We ran transition-state theory on ωB97M-V//PBE0-D3(BJ) on the gas-phase reaction InCl2(OtBu) → InCl2(OH) + Me2C=CH2 (remark: not checked against measurements) and found that its log10[k∞(200 °C)/s⁻¹] is -11.9, its log10[k∞(300 °C)/s⁻¹] is -7.3 and its log10[k∞(400 °C)/s⁻¹] is -4.1. We ran transition-state theory on PBE0-D3(BJ) on the gas-phase reaction BH2Me → BH + CH4 (remark: not checked against measurements) and found that its log10[k∞(200 °C)/s⁻¹] is -29.9, its log10[k∞(300 °C)/s⁻¹] is -22.3 and its log10[k∞(400 °C)/s⁻¹] is -17.0. When the gas-phase reaction GeH3(iPr) → GeH4 + propene is calculated with transition-state theory on PBE0-D3(BJ)//ωB97M-V (remark: not checked against measurements), the log10[k∞(200 °C)/s⁻¹] is -28.8, the log10[k∞(300 °C)/s⁻¹] is -21.3 and the log10[k∞(400 °C)/s⁻¹] is -16.1. We ran transition-state theory on PBE0-D3(BJ) on the gas-phase reaction GeCl3(O2CH) → GeHCl3 + CO2 (remark: not checked against measurements) and found that its log10[k∞(200 °C)/s⁻¹] is -7.9, its log10[k∞(300 °C)/s⁻¹] is -4.3 and its log10[k∞(400 °C)/s⁻¹] is -1.7. We ran transition-state theory on r2SCAN-D4//PBE0-D3(BJ) on the gas-phase reaction Bi(NEtMe)3 → Bi(NHMe)(NEtMe)2 + C2H4 (remark: not checked against measurements) and found that its log10[k∞(200 °C)/s⁻¹] is -12.9, its log10[k∞(300 °C)/s⁻¹] is -8.3 and its log10[k∞(400 °C)/s⁻¹] is -5.1. When the gas-phase reaction In(NMe2) → InH + MeN=CH2 is calculated with transition-state theory on ωB97M-V//PBE0-D3(BJ) (remark: not checked against measurements; the saddle lies below the separated products), the log10[k∞(200 °C)/s⁻¹] is -1.2, the log10[k∞(300 °C)/s⁻¹] is 1.5 and the log10[k∞(400 °C)/s⁻¹] is 3.3. We ran transition-state theory on ωB97M-V//PBE0-D3(BJ) on the gas-phase reaction P(OtBu)3 → P(OH)(OtBu)2 + Me2C=CH2 (remark: not checked against measurements) and found that its log10[k∞(200 °C)/s⁻¹] is -9.5, its log10[k∞(300 °C)/s⁻¹] is -5.3 and its log10[k∞(400 °C)/s⁻¹] is -2.4. We ran transition-state theory on r2SCAN-D4//PBE0-D3(BJ) on the gas-phase reaction TaF4(NEtMe) → TaHF4 + MeN=CHMe (remark: not checked against measurements; the saddle lies below the separated products) and found that its log10[k∞(200 °C)/s⁻¹] is -5.2, its log10[k∞(300 °C)/s⁻¹] is -2.0 and its log10[k∞(400 °C)/s⁻¹] is 0.3. When the gas-phase reaction ZrEt(OMe)3 → ZrH(OMe)3 + C2H4 is calculated with transition-state theory on PBE0-D3(BJ) (remark: not checked against measurements), the log10[k∞(200 °C)/s⁻¹] is -3.0, the log10[k∞(300 °C)/s⁻¹] is -0.2 and the log10[k∞(400 °C)/s⁻¹] is 1.7. We ran transition-state theory on CCSD(T)//PBE0-D3(BJ) on the gas-phase reaction BiH2Me → BiH + CH4 (remark: not checked against measurements; the products need a change of spin) and found that its log10[k∞(200 °C)/s⁻¹] is -3.3, its log10[k∞(300 °C)/s⁻¹] is -0.3 and its log10[k∞(400 °C)/s⁻¹] is 1.8. We ran transition-state theory on ωB97M(2)//PBE0-D3(BJ) on the gas-phase reaction PH2(OEt) → PH3 + MeCHO (remark: not checked against measurements) and found that its log10[k∞(200 °C)/s⁻¹] is -23.0, its log10[k∞(300 °C)/s⁻¹] is -16.6 and its log10[k∞(400 °C)/s⁻¹] is -12.1. We ran transition-state theory on CCSD(T)//PBE0-D3(BJ) on the gas-phase reaction InMe2(iBu) → InHMe2 + Me2C=CH2 (remark: not checked against measurements) and found that its log10[k∞(200 °C)/s⁻¹] is -2.7, its log10[k∞(300 °C)/s⁻¹] is 0.0 and its log10[k∞(400 °C)/s⁻¹] is 1.9.